Calculations on orthorhombic PdSbAs (Pmn2_1) (+0.8% biaxial strain in the (001) plane) with DFT-LDA yield a D(E) averaged from about 0.2 eV below to about 0.2 eV above EF of 0.391 states/eV per atom, an elastic strain energy of 1.612 meV/atom and an average in-plane stress (σxx + σyy)/2 (tensile > 0) of 1.617 GPa.
With MS-PBEl, we obtain for Hf3Ti2In (Cmmm) (at 6 GPa) a D(E) averaged from about 0.2 eV below to about 0.2 eV above EF of 1.215 states/eV per atom.
With HSE, we obtain for tetragonal ordered Sn0.5Si0.5As (I-42d) a D(E) averaged from about 0.2 eV below to about 0.2 eV above EF of 0.034 states/eV per atom.
With HISS, we obtain for orthorhombic Hf2ZrAl3 (Cmmm) (on the lattice of Hf2ZrIn3) a D(E) averaged from about 0.2 eV below to about 0.2 eV above EF of 0.545 states/eV per atom.
With SCAN+rVV10, we obtain for rhombohedral LaPtNiSn (R3m) a D(E) averaged from about 0.2 eV below to about 0.2 eV above EF of 0.516 states/eV per atom and an average band velocity magnitude at EF of 5.413 10⁵ m/s.
With MS-B86bl, we obtain for hexagonal NiInBi (P6_3mc) a D(E) averaged from about 0.2 eV below to about 0.2 eV above EF of 0.556 states/eV per atom.
Calculations on rhombohedral InSnO2 (R-3m) with rSCAN yield a D(E) averaged from about 0.2 eV below to about 0.2 eV above EF of 0.113 states/eV per atom.
Calculations on rhombohedral Sn2AsS (R-3m) with SCAN+rVV10 yield a D(E) averaged from about 0.2 eV below to about 0.2 eV above EF of 0.495 states/eV per atom.
Calculations on cubic Li2RuIn (F-43m) with AM05 yield a D(E) averaged from about 0.2 eV below to about 0.2 eV above EF of 0.523 states/eV per atom and an average band velocity magnitude at EF of 4.371 10⁵ m/s.
Calculations on tetragonal ZrTi2Al4 (I4/mmm) with GGA-PBEsol yield a D(E) averaged from about 0.2 eV below to about 0.2 eV above EF of 0.764 states/eV per atom, a shear modulus (VRH average) of 76.18 GPa, a Young's modulus E in the Hill approximation of 187.7 GPa, an elastic tensor component C11 of 199.2 GPa, an elastic tensor component C12 of 106.1 GPa and an elastic tensor component C13 of 61.90 GPa.
With HSEsol, we obtain for orthorhombic CaLiAuAl (Cmc2_1) (on the lattice of CaMgAuAl) a D(E) averaged from about 0.2 eV below to about 0.2 eV above EF of 0.378 states/eV per atom.
With DFT-LDA, we obtain for L12 TaRh3 (Pm-3m) (-3.6% uniaxial strain along [110]) a D(E) averaged from about 0.2 eV below to about 0.2 eV above EF of 0.518 states/eV per atom, an average band velocity magnitude at EF of 5.451 10⁵ m/s, an elastic strain energy of 30.28 meV/atom and a uniaxial tensile stress (negative in compression) of -20.19 GPa.
With DFT-LDA, we obtain for orthorhombic HfZrN (Pmn2_1) a D(E) averaged from about 0.2 eV below to about 0.2 eV above EF of 0.489 states/eV per atom.
With HSE, we obtain for tetragonal Ag3NiAl4 (P4/mmm) a D(E) averaged from about 0.2 eV below to about 0.2 eV above EF of 0.239 states/eV per atom.
With mTASK, we obtain for tetragonal palladium monotelluride (P4_2/mmc) a D(E) averaged from about 0.2 eV below to about 0.2 eV above EF of 0.119 states/eV per atom.
Calculations on orthorhombic Mo2PtNi (Pmm2) with GGA-PBEsol yield a D(E) averaged from about 0.2 eV below to about 0.2 eV above EF of 0.808 states/eV per atom, an average band velocity magnitude at EF of 3.332 10⁵ m/s, a shear modulus (VRH average) of 126.9 GPa, a Young's modulus E in the Hill approximation of 331.3 GPa, a Poisson's ratio (Hill) of 0.305 and a polycrystalline longitudinal sound velocity of 5.837 km s⁻¹.
With vdW-DF3-opt2, we obtain for orthorhombic Al2Se2Te (Immm) (remark: doubtful) a D(E) averaged from about 0.2 eV below to about 0.2 eV above EF of 0.365 states/eV per atom.
With HSE, we obtain for CrNi5 (F-43m) (remark: not the ground state) a D(E) averaged from about 0.2 eV below to about 0.2 eV above EF of 0.518 states/eV per atom, a near-EF spin polarization of -44.70 % and a largest on-site spin moment of 3.808 μ_B.
With DFT-LDA, we obtain for monoclinic ordered In0.25Ga0.5Al0.25Sb (C2/m) a D(E) averaged from about 0.2 eV below to about 0.2 eV above EF of 0.532 states/eV per atom.
Calculations on trigonal CoCu2In2 (P3m1) (at 16 GPa) with PBEsol+SOC yield a D(E) averaged from about 0.2 eV below to about 0.2 eV above EF of 0.657 states/eV per atom and a largest on-site spin moment of 0.004 μ_B.
Calculations on cubic Mo6PtIr (Pm-3) with BEEF-vdW yield a D(E) averaged from about 0.2 eV below to about 0.2 eV above EF of 1.298 states/eV per atom.
Calculations on tetragonal Hf4PtRh (P4/mmm) with r²SCAN yield a D(E) averaged from about 0.2 eV below to about 0.2 eV above EF of 0.660 states/eV per atom, a ħω_p (directional average) of 4.820 eV, an unscreened plasma energy in the basal plane of 5.002 eV, a Drude ħω_p (c-axis component) of 4.435 eV, a directionally averaged resistivity–mean free path product of 11.24 10⁻¹⁶ Ω m² and a resistivity–mean free path product in the basal plane of 10.62 10⁻¹⁶ Ω m².
With HISS, we obtain for inverse Heusler Fe2CoSi (F-43m) (+0.75% biaxial strain in the (001) plane) (remark: doubtful: the run may have ended in a false, metastable or unconverged electronic or spin state) a D(E) averaged from about 0.2 eV below to about 0.2 eV above EF of 0.502 states/eV per atom, a near-EF spin polarization of -55.31 %, a largest on-site spin moment of 3.130 μ_B, an elastic strain energy of 1.006 meV/atom and an average in-plane stress (σxx + σyy)/2 (tensile > 0) of 2.051 GPa.
Calculations on orthorhombic CuAl5 (Pmmm) with GGA-PBEsol yield a D(E) averaged from about 0.2 eV below to about 0.2 eV above EF of 0.348 states/eV per atom, a ħω_p (directional average) of 9.835 eV and a directionally averaged resistivity–mean free path product of 6.440 10⁻¹⁶ Ω m².